Computed values

## TiPtAl (P63/mmc), Cd substituting for Al, 1 in 12
r²SCAN results
average DOS within approximately ±0.4 eV of the Fermi level: 0.660 states/eV per atom